First-principles data

Q: What does DFT-HSE06 give for a neutral Pt vacancy in PtS2 (Fd-3m) (24-atom cell) (remark: doubtful: the cell, or its vacuum, may be too small for this result)?
A: The average displacement of first-nearest-neighbor atoms away from the defect site is 0.154 Å and the maximum atomic displacement in the host lattice is 1.025 Å.

Task: estimate the DFT-r2SCAN result for Ga2AlBAs4 (R3m).
Answer: volume per atom 20.5 Å³/atom

Task: estimate the EAM (force field) result for FeCoNi3Pt3 (C2/m) (remark: doubtful: the cell and its end members may not have kept one structure).
Answer: ΔE_mix vs. Fm3̄m FeCoPt₆ and Fm3̄m FeCoNi₆ -76.30 meV/atom

Task: estimate the DFT-PBEsol result for BaAuIn₂Si (Fmm2).
Answer: N(E) within ~0.4 eV of E_F 0.365 states/eV per atom